Calculated properties

We ran PBEsol on CSiO4 (F-43m) (remark: doubtful) and found that its harmonic average of the effective mass of holes over crystal directions is 1.422 m_e.

We ran PBEsol on MoHfS5 (Pmn21) and found that its heat of formation is -0.60 eV per atom.